rev-vdW-DF2 predicts that CdCl2 in R-3m has a density of 4.055 g/cm3, a mean nearest-neighbour (NN) spacing of 2.657 Å, a lattice parameter along the a axis of 3.858 Å, a c of 17.47 Å and an average distance from the Cd site to its 6 nearest neighbors of 2.657 Å. In experiments on CdCl2 (R-3m), the density is 4.08 g/cm³ (rhombohedral, 298 K) and a = 3.854, c = 17.46 Å (hexagonal).
DFT-LDA gives TaVSe5 in Pm a density of 6.074 g/cm3, a mean nearest-neighbour (NN) spacing of 2.383 Å, a lattice parameter along the a axis of 6.259 Å, a cell length b of 3.701 Å, a c of 7.494 Å and a conventional-cell β of 99.22 °.
DFT (PBE) gives SiIn in Fm-3m a density of 5.290 g/cm3, a mean nearest-neighbour (NN) spacing of 2.820 Å, a lattice parameter along the a axis of 5.640 Å and an average distance from the In site to its 6 nearest neighbors of 2.820 Å.
DFT (PBE) gives Pd2Na in P6_3/mmc a density of 7.105 g/cm3, a mean nearest-neighbour (NN) spacing of 2.830 Å, a lattice parameter along the a axis of 5.381 Å, a c of 17.59 Å and an average distance from the Na site to its 16 nearest neighbors of 3.190 Å.